Calculated properties

With LDA, we obtain for Mn2HfTiO6 [R3] (-0.5% isotropic strain within the (0001) plane) a V/N of 10.5 Å³/atom.